{"compound": "In2 Ni1 Pd1", "space_group": "Fm-3m", "method": "r2SCAN meta-GGA", "closest Ni–In contact distance [angstrom]": 2.77, "closest Pd–In contact distance [angstrom]": 2.77}
{"compound": "Gd3 P4 Pd7", "space_group": "C2/m", "system": "155Gd nuclear gamma resonance (NGR) spectrum", "method": "r2SCAN meta-GGA", "average isomer shift relative to the SmPd3 source [mm/s]": 0.50}
{"compound": "Cu2 La3 Te7", "space_group": "Ama2", "method": "r2SCAN+rVV10", "N(EF) including spin-orbit coupling [per eV per atom]": 0.08}
{"compound": "Hf3 P4 Ti1", "space_group": "P3m1", "method": "r2SCAN meta-GGA", "⟨V_Bader⟩(Hf) [Å³]": 13.1, "⟨V_Bader⟩(Ti) [Å³]": 9.9, "⟨V_Bader⟩(P) [Å³]": 22.4}
{"compound": "Ag2 Ga2 S3 Se1", "space_group": "C2", "method": "r2SCAN meta-GGA", "valence-band separation Ev1 − Ev2 [eV]": 0.16}
{"compound": "Cs1 F6 Rh1 Tl1", "space_group": "P312", "method": "r2SCAN meta-GGA", "Vzz(Cs) [×10²¹ V/m²]": -2.56, "EFG asymmetry parameter η at the Cs site": 0.00, "magnitude of CQ(Cs) [MHz]": 0.212, "highest zero-field quadrupole resonance frequency of the Cs nuclei [MHz]": 0.045, "Vzz(Tl) [×10²¹ V/m²]": 13.8, "EFG asymmetry parameter η at the Tl site": 0.00}
{"compound": "Au3 Ga1 Sc4", "space_group": "R-3m", "method": "r2SCAN meta-GGA", "ε2^inter(3 eV)": 9.6, "ε2^inter(5 eV)": 8.0}
{"compound": "C3 Hg1 K1 N3 S3", "space_group": "P21/m", "method": "r2SCAN meta-GGA", "⟨V_Bader⟩(K) [Å³]": 21.2, "⟨V_Bader⟩(Hg) [Å³]": 24.1, "⟨V_Bader⟩(C) [Å³]": 11.4, "⟨V_Bader⟩(N) [Å³]": 23.1, "⟨V_Bader⟩(S) [Å³]": 27.1}
{"compound": "Co1 Fe4", "space_group": "I4/m", "method": "r2SCAN meta-GGA", "ε2^inter(0.5 eV)": 24, "ε2^inter(0.75 eV)": 20, "ε2^inter(1 eV)": 23, "ε2^inter(1.25 eV)": 23, "ε2^inter(1.5 eV)": 21, "ε2^inter(2 eV)": 18}
{"compound": "O2 Ta11", "space_group": "P1", "method": "r2SCAN meta-GGA", "⟨V_Bader⟩(Ta) [Å³]": 17.4, "⟨V_Bader⟩(O) [Å³]": 8.9}
{"compound": "N1 P3 S3 Sc8", "space_group": "R-3m", "method": "r2SCAN meta-GGA", "DOS(EF) [per eV per atom]": 0.52}
{"compound": "As1 Gd1 O1 Zn1", "space_group": "P4/nmm", "method": "r2SCAN meta-GGA", "site-averaged Gd spin moment (incl. induced contributions) [Bohr magnetons]": 7}
{"compound": "H1 Se2 Te1", "space_group": "C2/m", "method": "r2SCAN+rVV10", "CIELAB lightness L*": 85, "a* (CIELAB colour)": -1, "b* coordinate in CIELAB colour space": 1, "chroma (C*ab)": 1}
{"compound": "Ag2 Bi1 Cl5", "space_group": "C2/c", "method": "r2SCAN+rVV10", "electron effective mass [m_0]": 0.90}
{"compound": "Fe1 Nb2 Pt1 Sn2", "space_group": "I-42d", "method": "r2SCAN meta-GGA", "in-plane (ab) hole effective mass [m_0]": 0.99, "hole effective mass along [001] [m_0]": 33}
{"compound": "SrV6O11", "space_group": "Cc", "method": "r2SCAN+U", "Nv at 300 K [per cm³]": 6.9e+20, "energy offset ΔE to the next same-spin valence band [eV]": 0.00, "magnitude of the VBM offset between spin channels [eV]": 0.03}